Computed values

Crystal & Symmetry & Functional & Result \\
\hline
CsAu₂Bi₂ & I4/mmm & r²SCAN+rVV10 & formation enthalpy -0.19 eV/atom \\
CoGa4 & Im-3m & r²SCAN & shear elastic modulus 50 GPa; tensile modulus 128 GPa \\